| compound | space group | system | theory | remark | result |
|---|---|---|---|---|---|
| S-doped Σ9 (221)[1-10] symmetric tilt grain boundary in fcc Cu | - | substituting for Cu, 5.21 solute atoms per nm² | r²SCAN + Landauer transport | this method missed its lab check on pure metals' clean boundaries | added area-specific resistance vs. the undoped boundary 0.516 fΩ m²; area-specific resistance 0.764 fΩ m²; mean electron reflectivity 46.5 %; Landauer–Büttiker conductance per unit area 0.6090 ×10¹⁵ S/m² |
| SiMe3Cl adsorbed on amorphous Al2O3 with 7.2 F per nm² | - | coverage 0.90 per nm², intact | HSE06-D3//r²SCAN+rVV10 | not checked against measurements; one small patch, and a learned potential made the glass; the surface is metastable, as it has a lower form | E_ad (negative values indicate attraction to the surface) -1.08 eV |
| Σ79 (11 1 6)[11-2] symmetric tilt grain boundary in bcc Mo | - | - | RPBE | the same calculation in r2SCAN missed its lab check | GB energy 2.070 J m-2 |
| GaN | P63mc | Cr on Ga's site at the threading mixed (a+c) dislocation, Burgers vector 1/3⟨11-23⟩, line along [0001], glide plane (1-100), lowest core structure found, one defect per 10.4 Å of line | dielectric-dependent r²SCAN hybrid on r²SCAN geometries | the same calculation in r2SCAN missed its lab check in Si; may not be converged with the cell's size | E_b to the dislocation (E_b > 0 attractive), E_F at midgap, q_core = 0, q_bulk = +1 1.12 eV |